diamond-cubic germanium (space group #227), H<sub>i</sub>–V<sub>Ge</sub> complex, at the measured lattice, charge -2, spin 1/2, about Cs symmetry, nucleus: Ge with 4 Ge at 2.45 to 2.49 Å, 4.31 Å from the atom with the most spin, mean of 2 alike / r2SCAN on HSE06 geometries (remark: probably depends on the cell's size; sensitive to the k-mesh; the isotropic part lacks core polarization) / isotropic ⁷³Ge hyperfine constant -9.74 MHz / ⁷³Ge dipolar hyperfine constant T (A∥ = a<sub>iso</sub> + 2T) -2.13 MHz
quartz-type germanium dioxide, V<sub>O</sub>–F<sub>O</sub> complex, charge 0, spin 1/2, about C1 symmetry, nucleus: Ge with 2 O at 1.78 to 1.79 Å, 2.77 Å from the atom with the most spin / r2SCAN on HSE06 geometries (remark: this charge is never the stable one; the isotropic part lacks core polarization) / isotropic ⁷³Ge hyperfine constant -467 MHz / ⁷³Ge dipolar hyperfine constant T (A∥ = a<sub>iso</sub> + 2T) -11.9 MHz
zinc-blende SiGe (space group F-43m), Sn on Ge's site next to a vacancy of Si, an ordered alloy, charge -1, spin 1/2, about Cs symmetry, nucleus: Ge with 3 Si at 2.40 to 2.46 Å and 1 Sn at 2.94 Å, 3.75 Å from the atom with the most spin / r2SCAN on HSE06 geometries (remark: sensitive to the k-mesh; rough, as it's sensitive to the k-mesh; the isotropic part lacks core polarization) / isotropic ⁷³Ge hyperfine constant 30.5 MHz / ⁷³Ge dipolar hyperfine constant T (A∥ = a<sub>iso</sub> + 2T) 1.65 MHz